## AlPtCo6 [R-3m, No. 166]
DFT (r2SCAN) results
magnetization M: 1.47 Bohr magnetons per atom

## V3Mg4O7 [I4/mmm, No. 139]
r2SCAN+U results
ρ_calc: 4.43 g/cc
signed distance to the hull of all other phases (positive above): 17 meV/atom

## NiCoY2 [I4_1md, No. 109]
DFT (r2SCAN) results
magnetization M: 0.00 Bohr magnetons per atom

## LiHgPb2 [P4/mmm]
DFT (r2SCAN) results
ρ_calc: 10.35 g/cc
E_coh: 2.07 eV/atom
Fermi-level density of states: 0.491 per eV per atom

## TcClF3 [P2_1/c, No. 14]
r2SCAN+rVV10 results
maximum on-site magnetic moment: 1.48 μB
magnetisation μ0M: 0.00 T
energy change from FM to the most stable non-FM ordering: -31.1 meV per magnetic atom

## MgLiH3 [Pmma, No. 51]
DFT (r2SCAN) results
magnetization M: 0.00 Bohr magnetons per atom

## Cr2Ru3Al [P-3m1], (10-11) surface
DFT (r2SCAN) results
work function Φ: 4.18 eV

## Zn3CuO3 [Cmc2_1, No. 36]
DFT (r2SCAN) results
magnetization M: 0.00 Bohr magnetons per atom

## Rh3CoSr6 [P6_3/mcm, No. 193]
DFT (r2SCAN) results
ρ_calc: 4.10 g/cc
signed distance to the hull of all other phases (positive above): 160 meV/atom
E_coh: 3.21 eV/atom
Fermi-level density of states: 0.55 per eV per atom

## InTlO2 [I-42d, No. 122]
DFT (r2SCAN) results
magnetization M: 0.00 Bohr magnetons per atom

## Al3Co2Fe3 [R3m, No. 160]
PBEsol+DMFT at 600 K with a fixed double counting results
smaller of the magnetic-ion shares of the valence and conduction band edge states in DMFT, taken as 0 when no gap exists or a wide band sets it: 0.00 %
mean persistent Fe moment (DMFT): 1.09 μB

## Ti2Fe2CuSb2 [R3m], double counting: fixed, bands: r2scan, kelvin: 600
r2SCAN+DMFT at 600 K with a fixed double counting results
smaller of the magnetic-ion shares of the valence and conduction band edge states in DMFT, taken as 0 when no gap exists or a wide band sets it: 0.00 %

## Hf2Sb [I4/mmm]
DFT (r2SCAN) results
magnetization M: 0.00 Bohr magnetons per atom

## Ag2Zn3SiAs4 [P-1]
r2SCAN+rVV10 results
E_form: -0.11 eV/atom

## Mo16V3GaS32 [P-43m, No. 215]
DFT (r2SCAN) results
calculated electronic band gap: 0.39 eV

## Ni3FeGaTcO8 [R3m]
r2SCAN+U results
E_form: -1.62 eV/atom

## ordered InSb0.5As0.5 [P-4m2, No. 115]
r2SCAN+rVV10 results
ρ_calc: 5.65 g/cc
signed distance to the hull of all other phases (positive above): 23 meV/atom
E_coh: 3.05 eV/atom
Fermi-level density of states: 0.00 per eV per atom

## AuIrTa6 [Pm-3, No. 200], (2 0 1) slab
DFT (r2SCAN) results
surface formation energy: 2.97 J m⁻²

## Ga3SbAs2 [C222_1, No. 20]
r2SCAN+rVV10 results
E_form: -0.34 eV/atom

## Mo2TiS4 [C2/m, No. 12]
DFT (r2SCAN) results
V/N: 16.8 Å3/atom

## BaCoZnAs2 [I-4m2]
DFT (PBEsol) results
remark: the magnetic order is undecided
maximum on-site magnetic moment: 0.56 μB
magnetisation μ0M: 0.00 T
absolute spin polarisation at the Fermi level: 0.00 %
energy change from FM to the most stable non-FM ordering: -3 meV per magnetic atom

## ordered BaTe0.2S0.8 [R-3m, No. 166]
r2SCANh results
V/N: 35.0 Å3/atom

## Ta3Fe7O18 [P312, No. 149], (0001) slab
DFT (r2SCAN) results
surface formation energy: 1.76 J m⁻²

## AlGaPtO5 [P-1, No. 2]
DFT (r2SCAN) results
E_form: -1.86 eV/atom